DFT results

HISS run on O vacancy near the amorphous SiO2/amorphous InGaZnO4 interface, in the amorphous SiO2, 1.5 Å away from interface 2 (remark: one site in one model; one charge is only metastable; includes a wider rearrangement of the stack; the carrier is trapped on other atoms nearby; an unsure charge correction; the same calculation in HSE06 missed its lab check) finished: transition level above valence band of amorphous InGaZnO4 (+2/0) = 4.76 eV
HISS run on O-site N with added H close to the a-Al2O3/a-InGaZnO4 interface, in the amorphous InGaZnO4, 0.6 Å away from interface 2 (remark: one site in one model; the passivant doesn't stay bonded at the defect; includes a wider rearrangement of the stack; an unsure charge correction; the same calculation in HSE06 missed its lab check) finished: transition level above valence band of amorphous InGaZnO4 (+6/0) = 2.06 eV